Calculations on an H atom (neighbours Ga at 1.59 Å (which has 3 O), Zn at 1.93 Å (2 O); nearest O at 2.77 and 2.80 Å) at an O vacancy holding one H (charge -1; as H on metal; the missing O was bonded to 1 Ga and 2 Zn; nearest metals Ga at 1.8 Å, Zn at 2.1 Å, Zn at 2.6 Å, In at 2.9 Å and Ga at 3.1 Å) in low-density non-crystalline InGaZnO4 (mass density 5.53 g/cm³) with LAK on r2SCAN geometries (remark: such values missed their lab check, which had only other elements; a learned potential made the glass; the structure isn't a minimum in HSE06; it may ionize in a larger cell; metals trap two of the electrons, and in HSE06 such forms are almost never as stable as charge +1; includes a lasting rearrangement of the glass) yield a nuclear quadrupole coupling constant C_Q of ²H of 0.070 MHz and an electric field gradient asymmetry parameter of 0.27.